Computed values

Q: What does AM05 give for a neutral Ga vacancy in Sc2YGaN4 (space group Pmmm) (32-atom cell) (remark: doubtful: the moment doesn't fit the electron count, so bands are partly filled on this k-mesh)?
A: The net spin magnetization integrated over the cell is 0.508 μB and the largest on-site spin moment is 0.046 μB.

Q: What does PBE give for copper at the iron position (Cu_Fe) in tetragonal NiPt2Fe (space group P4/mmm) (x_Cu = 12.5%)?
A: The near-Fermi-level density of states (DOS, window half-width ≈ 0.4 eV) is 0.897 states/eV per atom, the spin polarization near E_F is -42.63 %, the net spin magnetization integrated over the cell is 34.44 μB and the largest on-site spin moment is 3.172 μB.

Q: What does r²SCAN+D3(BJ) give for orthorhombic ordered W0.5Mo0.5S2 (space group Pmmn)?
A: The E_form is -1.02 eV/atom.

Task: estimate the PBE result for the (110) surface of anatase-type SnO2 (space group I41/amd) (4.3 Å film).
Answer: EA 4.71 eV
Experiment gives SnO2 (P42/mnm) an electron affinity of 4.3 eV.

Task: estimate the B3LYP result for Al2NP (space group P3m1).
Answer: computed maximum bandgap in the neighbourhood of the Fermi energy 0.778 eV and computed energy separation between the highest filled and lowest empty states 0.778 eV

Q: What does PBEsol give for oxygen at the fluorine position (O_F) (site 5 of 5) in monoclinic AlCuK4F8 (space group C2/m) (x_O = 6.25%)?
A: The computed energy separation between the highest filled and lowest empty states is 0.000 eV.

Q: What does LDA give for a sheet of TiSSe (space group P3m1) (5 layers) (remark: doubtful)?
A: The vacuum work function is 5.80 eV.

Q: What does PBEsol give for CuPt-ordered InAs0.5Sb0.5 (11-20) (4.5-Å-thick slab)?
A: The surface energy is 0.39 J m⁻².

Task: estimate the HSE06@PBE result for vacancy-ordered double perovskite Rb2PtCl6 (space group Fm-3m).
Answer: computed VBM–CBM gap 3.31 eV

Q: What does PBE give for cubic NbO (110) (space group Pm-3m) (9.9-Å-thick slab) (remark: doubtful: it includes the strain energy of another functional's geometry)?
A: The surface energy is 2.44 J m⁻².

Q: What does PBEsol give for cubic TaAlPbBaO6 (space group F-43m)?
A: The mean clamped-ion dielectric constant is 5.655, the zero-frequency electronic refractive index (directional average) is 2.378 and the birefringence (n_e − n_o) is 0.000.

Q: What does PBEsol give for nitrogen at the carbon position (N_C) in monoclinic Si2CO6 (space group C2) (on 1 of 6 sublattice sites)?
A: The net spin magnetization integrated over the cell is 1 μB and the largest on-site spin moment is 0.221 μB.

Task: estimate the PBE result for monoclinic ordered Sc0.6Al0.2In0.2N (space group Cm).
Answer: volume 11.2 Å³/atom

Task: estimate the PBEsol result for monoclinic Zn3CdSO3 (space group Pm).
Answer: ρ 5.472 g/cm3, avg. NN distance r_NN 2.026 angstrom, lattice parameter a 5.474 angstrom, cell parameter along the b axis 3.464 angstrom, unit cell dimension c 6.221 angstrom and conventional unit-cell parameter β 91.70 °

Task: estimate the PBEsol result for trigonal ZnPbSSe (11-20) (space group P3m1) (5.9-Å-thick slab) (remark: doubtful: the cells may differ in a second way, such as a distortion that only some of them made, so their differences needn't come from the stated change).
Answer: computed VBM–CBM gap 1.65 eV

Task: estimate the PBE result for 1T-NiTe2 (11-20) (9.7-Å-thick slab).
Answer: near-Fermi-level density of states (DOS, window half-width ≈ 0.2 eV) 0.572 states/eV per atom

Task: estimate the PBEsol result for gold at the ruthenium position (Au_Ru) (next to 3 Cu, 3 Mo and 6 Ru) in hexagonal Cu2Ru3Mo (space group P-6m2) (x_Au = 16.7%).
Answer: near-Fermi-level density of states (DOS, window half-width ≈ 0.4 eV) 0.967 states/eV per atom

Task: estimate the PBE result for monoclinic NbTaCN (space group Cm).
Answer: near-Fermi-level density of states (DOS, window half-width ≈ 0.2 eV) 0.526 states/eV per atom and Fermi velocity averaged over the Fermi surface 3.341 10⁵ m/s

Q: What does rVV10 give for cadmium at the magnesium position (Cd_Mg) in tetragonal Sn4RuMg (space group I4/mcm) (on 1 of 4 sublattice sites) (remark: doubtful)?
A: The near-Fermi-level density of states (DOS, window half-width ≈ 0.4 eV) is 0.256 states/eV per atom.

Task: estimate the PBE result for orthorhombic AlGaSrTe4 (space group I222).
Answer: lattice parameter a 6.735 angstrom, cell parameter along the b axis 8.363 angstrom and unit cell dimension c 8.408 angstrom

Task: estimate the Stillinger-Weber (force field) result for trigonal ordered CdS0.5Te0.5 (space group P3m1).
Answer: volume 29.1 Å³/atom

Task: estimate the PBE result for zirconium at the molybdenum position (Zr_Mo) in β-MoSi2 (on 1 of 9 sublattice sites) (remark: doubtful: it includes the strain energy of another functional's geometry).
Answer: substitutional energy 0.07 eV

Q: What does PBE give for a (0001)-oriented film of Fe (approximately 10 Å thick, with Ni on the outermost Fe sites) (remark: doubtful)?
A: The vacuum work function is 4.91 eV.

Q: What does WC give for MoReS4 (space group Pm)?
A: The near-Fermi-level density of states (DOS, window half-width ≈ 0.2 eV) is 0.462 states/eV per atom.

Task: estimate the SevenNet-0+D3(BJ) (machine-learned potential) result for the (0001) face of low quartz (SiO2) (9.1-Å-thick slab).
Answer: surface energy 2.42 J m⁻²
Experimentally, SiO2 (quartz, P3121) has a mean surface energy of 0.78 J/m² (powder).

Task: estimate the PBEsol result for iodine at the tellurium position (I_Te) in NiAs-type CrTe (x_I = 16.7%).
Answer: near-Fermi-level density of states (DOS, window half-width ≈ 0.4 eV) 0.672 states/eV per atom, spin polarization near E_F 35.64 %, net spin magnetization integrated over the cell 22.11 μB and largest on-site spin moment 3.423 μB

Task: estimate the PBE+D3(BJ) result for orthorhombic Al2SrS4 (space group Cccm) (remark: doubtful: it includes the strain energy of another functional's geometry).
Answer: E_form -1.57 eV/atom

Q: What does BLYP give for a sheet of GaTe?
A: The EA is 3.54 eV.

Q: What does r2SCAN give for orthorhombic Ni2CoSi6 (space group Immm)?
A: The volume is 12.7 Å³/atom.

Task: estimate the PBE+D3(BJ) result for a sheet of HfSnS2Se2 (space group P2/m) (1 layer).
Answer: avg. NN distance r_NN 2.606 angstrom, distance between the outermost atomic planes 3.298 angstrom, lattice parameter a 3.661 angstrom and cell parameter along the b axis 6.501 angstrom

Q: What does PBE0@PBE give for the (110) surface of ZnO (space group F-43m) (9.8 Å film)?
A: The IP is 7.89 eV.
When ZnO (P63mc) is measured, the ionisation energy is 7.82 eV (photothreshold).

Q: What does PBE give for h-BN-type MgO?
A: The lattice parameter a is 3.522 angstrom, the unit cell dimension c is 4.237 angstrom, the ρ is 2.940 g/cm3, the avg. NN distance r_NN is 2.034 angstrom and the minimum distance between any two atoms is 2.034 angstrom.
Measurements on MgO (Fm-3m) find a density of 3.5 g/cm³ (pore-free).